First-principles data

According to DFT (PBEsol), TbInTa₂O₈ (No. 3) has a maximum longitudinal piezoelectric constant e33 of 1.90 C m⁻², a hydrostatic piezoelectric coefficient dh of 3.6 pC/N, a largest squared coupling factor of the longitudinal thickness mode of 9.8 %, a minimum principal strain per unit electric field along the polar axis of -4.4 pC/N and a highest piezoelectric coupling k² for thickness-shear vibration of 68.3 %.

At the r2SCAN+rVV10, for the best-conducting or the mean polarisation level, Na2InPb (Pmmm) shows a lowest plasmon energy for the most conductive or the average polarisation of 3.30 eV.

At the DFT (r2SCAN) level, Ca3H(BH4)2As (P21) shows a heat of formation of -0.59 eV per atom.

According to phonons at Γ and the response to a field (r2SCAN), Rb₂Ca₂TeO₆ (No. 12) has a relative permittivity εr (static, AMSET input) of 8.0 and an effective polar phonon frequency in energy units of 42 meV.